Calculated properties

RhPt (R-3m)
functional: r²SCAN
free-carrier plasma frequency: 8.63 eV
square root of the mean-square Fermi velocity: 5.04 ×10⁵ m/s
ρ·λ: 3.64 ×10⁻¹⁶ Ω m²
lowest free-carrier plasma energy: 8.51 eV
maximum plasma frequency: 8.87 eV
ρ × λ (best axis): 3.64 ×10⁻¹⁶ Ω m²

KNaPaBr<sub>6</sub> (P-31c)
functional: r2SCAN+rVV10
Pa atomic magnetic moment μ(Pa): 0.97 μ_B

Ta<sub>3</sub>Nb<sub>3</sub>Rh<sub>2</sub> (Pmm2)
functional: r²SCAN
electron occupation of the 5d subshell per tantalum atom: 3.9
Ta 5d-band center vs. E<sub>F</sub> (occupied states): -2.37 eV
electron occupation of the 4d subshell per niobium atom: 4.2
Nb 4d-band center vs. E<sub>F</sub> (occupied states): -2.36 eV
electron occupation of the 4d subshell per rhodium atom: 8.1
Rh 4d-band center vs. E<sub>F</sub> (occupied states): -3.33 eV

CsK(H<sub>6</sub>TeO<sub>6</sub>)(SO<sub>4</sub>) (P2<sub>1</sub>/c)
functional: r²SCAN
electron occupation of the 2p subshell per oxygen atom: 5.0
band center ε_2p − E<sub>VBM</sub> of occupied O states: -2.67 eV